Task: estimate the r2SCAN result for MnCd4Se2Te3 [Imm2, orthorhombic] (remark: not the ground state).
Answer: formation energy -0.6 eV/atom

Task: estimate the TPSS result for BiZnCa [I4/mmm, tetragonal] (remark: doubtful: it includes the strain energy of another functional's geometry).
Answer: formation energy -0.4 eV/atom

Q: What does SCAN+rVV10 give for In4ZnMgO8 [R3m, rhombohedral] (remark: doubtful: it includes the strain energy of another functional's geometry)?
A: The formation energy is -2.0 eV/atom.

Task: estimate the r2SCAN result for GaInSe3 [P63/mmc, hexagonal].
Answer: formation energy -0.5 eV/atom